Formula & Space group & Theory & Formation energy of a 5 nm particle, from slabs that a learned potential relaxed and DFT didn't [eV per atom] \\
\hline
barium antimonate & P$\bar{3}$1m & r2SCAN, with faces that a learned potential relaxed and DFT didn't & -1.946 \\